Compound, Space group, Method, E_form [eV/atom]
tetragonal Hf2NbInC, P4/mmm, r2SCAN meta-GGA, -0.47
cubic Be4TeO7, F-43m, r2SCAN meta-GGA, -2.41